According to DFT (PBE), HfZrNi2Sn2 in R3m (+1% uniaxial strain along [0001]) has a mh* (harmonic average over directions) of 0.591 m0, an E(ε) − E(0) of 1.143 meV atom⁻¹ and a uniaxial stress (tension positive) of 1.751 GPa.
At the rev-vdW-DF2 level, BN in Fmm2 (-3% uniaxial strain along [010]) shows a mh* (harmonic average over directions) of 0.918 m0, an E(ε) − E(0) of 1.151 meV atom⁻¹ and a uniaxial stress (tension positive) of -1.244 GPa.
According to r2SCAN meta-GGA, Fe2Se3O9 in P6_3/m, No. 176 (+1.5% uniaxial strain along [0001]) (remark: not the ground state; doubtful) has a mh* (harmonic average over directions) of 3.295 m0.
At the r2SCAN meta-GGA level, Na3BN2 in P2_1/c, No. 14 (+1.6% biaxial strain in the (100) plane) shows a mh* (harmonic average over directions) of 3.705 m0.
At the DFT (PBE) level, Tl3BrI2 in P4/mmm, No. 123 shows a mh* (harmonic average over directions) of 0.699 m0.
At the WC level, YAlS3 in Imma shows a mh* (harmonic average over directions) of 0.598 m0.
According to DFT-LDA, Ge2Sc2S5 in P-3m1, No. 164 has a mh* (harmonic average over directions) of 0.395 m0.
At the PW91 level, InAl2P2As in P3m1, No. 156 shows a mh* (harmonic average over directions) of 0.245 m0.
At the PBE+D3(BJ) level, Mo4SSe7 in Pm shows a mh* (harmonic average over directions) of 0.908 m0.
At the DFT (PBE) level, Al3AsSb2 in Imm2, No. 44 shows a mh* (harmonic average over directions) of 0.178 m0, a VRH shear modulus G of 31.80 GPa and a Young's modulus (Voigt–Reuss–Hill average) of 79.83 GPa.
At the DFT (PBE) level, ordered Hf0.5Ti0.5I4 in P2, No. 3 (-0.5% uniaxial strain along [100]) shows a mh* (harmonic average over directions) of 0.596 m0.
According to DFT (PBE), GeSi2O6 in C222 (+0.8% uniaxial strain along [001]) (remark: doubtful: the differences between the cells may be largely numerical noise or rounding) has a mh* (harmonic average over directions) of 2.961 m0.